First-principles data

According to PBEsol+DMFT, a nickel-on-titanium substitution in MgTi2O4 spinel (space group Fd-3m) (25% Ni) has a max. long-lived d moment (PM state) of 1.885 μ_B and a max. instantaneous d moment of 1.922 μ_B.
According to PBEsol+DMFT, a zinc-on-aluminum substitution (next to 6 Al, 4 Co and 4 Cu) in CoNi2Cu2Al5 (space group P4mm) (1 in 20) has a max. long-lived d moment (PM state) of 0.266 μ_B and a max. instantaneous d moment of 1.316 μ_B.
At the PBEsol+DMFT level, a copper-on-nickel substitution (site 1 of 2) in Ni4ZnO8 (space group R-3m) (1 in 8) (remark: not the ground state) shows a max. long-lived d moment (PM state) of 1.819 μ_B and a max. instantaneous d moment of 1.870 μ_B.
According to PBEsol+DMFT, Zr2Ti2Fe2As3 (space group Amm2) has a max. long-lived d moment (PM state) of 0.564 μ_B, a max. instantaneous d moment of 1.850 μ_B and a mass enhancement m*/m of 1.457.
According to PBEsol+DMFT, Ba3NiGe2O8 (space group P-3m1) has a max. long-lived d moment (PM state) of 1.877 μ_B and a max. instantaneous d moment of 1.911 μ_B.
According to PBEsol+DMFT, a thin (001)-oriented layer of Fe4Al3 (about 10 Å thick ({100} on the underlying cubic axes)) has a max. long-lived d moment (PM state) of 1.356 μ_B, a max. instantaneous d moment of 2.109 μ_B and a mass enhancement m*/m of 3.179.
According to PBEsol+DMFT, a (1 1 0)-oriented TiMnRh2 surface (space group P4/mmm) (6.5 Å film) has a max. long-lived d moment (PM state) of 4.048 μ_B and a max. instantaneous d moment of 4.134 μ_B.
According to PBEsol+DMFT, NbTi3O8 (space group Pmm2) has a max. long-lived d moment (PM state) of 0.100 μ_B and a max. instantaneous d moment of 1.361 μ_B.